[PBEsol on HSE06 geometries] monoclinic HfO2 [P21/c], Si on Hf's site next to Sn on Hf's site, charge +1, spin 1/2, about C1 symmetry, nucleus: O with 4 Hf at 2.14 to 2.31 Å, 2.48 Å from the atom with the most spin: isotropic ¹⁷O HFCC = -13.2 MHz, ¹⁷O anisotropic HFCC A_aniso (A∥ = A_iso + 2A_aniso) = -9.74 MHz, electric quadrupole interaction constant eQV_zz/h of O-17 = -0.88 MHz, Voronoi atomic spin population ρ = 0.060 electrons
[r2SCAN+rVV10 on rev-vdW-DF2 geometries] α-quartz SiO2(0001) with 9.7 geminal silanols per nm², ordered monolayer of the aminosilane C15H36N2Si (O-H* + R-SiMe2(NMe2) → O-SiMe2R* + HNMe2, R = 11-aminoundecyl), 3.25 molecules per nm², 2 per cell (remark: this kind of calculation missed its lab check; such changes were mostly too negative): ΔWF upon coating (vacuum-level offset, band bending not included) = -0.93 eV